- monoclinic Br$_{2}$HfI$_{4}$In$_{2}$ (space group C2/m, #12), +3% biaxial strain in the (100) plane, other dimensions held: r²SCAN mean electron effective mass 1.14 electron masses
- GaB4As3PSb (space group P1), at 3 GPa: mTASK (remark: doubtful) mean electron effective mass 0.29 electron masses